DFT results

crystal  space group  case  theory  remark  result
HfCrRuAl  F-43m, No. 216  neutral Hf on the Ru site, 32 atoms per supercell  TM  doubtful  cell spin magnetic moment 20 μ_B; maximum local spin moment 2.762 μ_B
Dion–Jacobson layered perovskite CsSr<sub>2</sub>Nb<sub>3</sub>O<sub>10</sub>  -  substitutional Mo impurity at the Nb site (6-fold site), 1 out of 6  DFT-r2SCAN  doubtful  cell spin magnetic moment 0.375 μ_B; maximum local spin moment 0.135 μ_B
LiCuAl2Se4  I-42m  neutral Li vacancy, 32-atom cell  DFT-HSE06  doubtful  cell spin magnetic moment 1 μ_B
B3 BeS  -  substitutional Pd impurity at the Be site, 1 out of 27  HLE16  -  cell spin magnetic moment 1.997 μ_B; maximum local spin moment 0.793 μ_B